Calculated properties

Cs2Ti6V2O17 in C2/m; r2SCAN; largest atomic spin magnetic moment: 1.020 μB
Li3MgNi4O8 in R-3m, No. 166; r2SCAN; largest atomic spin magnetic moment: 1.620 μB
HfVO4 in Cmmm, No. 65, ε_[001] = -1.5%, uniaxial; r2SCAN; largest atomic spin magnetic moment: 1.030 μB
GdRu4Sn6 in I-42m, No. 121; PBE+U; largest atomic spin magnetic moment: 6.920 μB